Calculated properties

B3LYP-D4/C-PCM run on the intermediate in the aqueous cleavage of the Si-O bond of Si(OH)3-OAs(OH)2 (a cluster model of arsenic-doped oxide) by F⁻, 3 further explicit waters, etchant at 1 mol/L, associative path; at this point: adduct finished: length of the Si–O bond to the leaving group = 1.746 Å, new Si–F bond length = 1.766 Å, new bond–leaving group bond angle = 179 degrees